DFT results

Task: estimate the DD-PBE0 on HSE06 geometries result for H_i-V_Zn in monoclinic indium gallium zinc oxide in P2/m (Ga and Zn ordered in rows, charge 0, spin 1/2, about C1 symmetry, nucleus: Zn with 4 O at 1.97 to 2.00 Å, 2.0 Å from the atom with the most spin) (remark: this charge is never the stable one; the isotropic part lacks core polarization).
Answer: isotropic part of the zinc-67 hyperfine coupling -16.0 MHz and axial hyperfine parameter b(⁶⁷Zn) (where A∥ = a + 2b) -0.93 MHz